According to r2SCAN+D3(BJ), MgCd4ZnO6 [Cm] (remark: doubtful: it includes the strain energy of another functional's geometry) has an energy of mixing from Mg5ZnO6 and Cd5ZnO6 in the C2/m structure of 32.47 meV/atom.